Simulation summary

With SCAN+rVV10, we obtain for a 2D sheet of Ca1 I1 Te1 Tl1 in R3m, rhombohedral (1-layer) (remark: doubtful) an electron affinity of 3.59 eV. Calculations on Al1 Au1 Ca1 Sr1 in Amm2, orthorhombic with DFT-PBEsol yield a lowest optical-branch frequency at the BZ center (negative for an imaginary mode) of 81.54 cm^-1. Calculations on As substituting for S (site 3 of 3) in Sn2S3Se in Cm (5.56% As) with mBJ yield a total magnetic moment per cell of 1 Bohr magnetons and a largest on-site spin moment of 0.306 Bohr magnetons. With DFT-r2SCAN, we obtain for Pd1 Rb2 S1 Se1 in Cm, monoclinic a mean nearest-neighbour (NN) distance of rubidium for a coordination number of 11 of 3.568 Å. With DFT-HSE06, we obtain for Ge_Ga (next to 4 P) in As2 Ga2 In5 P5 in Cm, monoclinic (substituted fraction x = 1/6) a computed occupied-unoccupied gap of 0.000 eV. With GW (G₀W₀@PBEsol), we obtain for Ag1 Br4 H2 Rb1 in I222, orthorhombic a computed bandgap energy of 4.73 eV. With PBEsol+DMFT, we obtain for Nb_Ge in nickel germanate in Fd-3m, cubic (substituted fraction x = 1/4) a largest paramagnetic-state d-shell local moment at long times of 1.872 Bohr magnetons and a maximum instantaneous local moment of a d shell of 1.907 Bohr magnetons. With DFT-PBEsol, we obtain for Al2 As6 B1 Ga3 in Cm, monoclinic a formation enthalpy of -0.21 eV atom⁻¹. With DFT-HSE06, we obtain for Bi_Sb (site 2 of 4) in Ga2 In3 P1 Sb4 in R3m, rhombohedral (substituted fraction x = 1/16) an electronic density of states near the Fermi level (within about 0.4 eV) of 0.056 states/eV per atom. With r²SCAN+D3(BJ), we obtain for the (010) surface of Ba2Ag2Sn in C2/c (6.3 Å film) a work function of 2.43 eV. Calculations on the (010) Al5 Ni1 Rh6 surface in Cmmm, orthorhombic (12.6 Å thick film) with HISS yield an electronic density of states near the Fermi level (within about 0.2 eV) of 0.195 states/eV per atom, a spin polarisation near the Fermi level of 5.19 % and a largest on-site spin moment of 1.442 Bohr magnetons. Calculations on Sn_In (site 2 of 3) in Ba2 Ga1 In4 Zn3 in C222, orthorhombic (substituted fraction x = 1/12) with DFT (LDA) yield an electronic density of states near the Fermi level (within about 0.4 eV) of 0.365 states/eV per atom.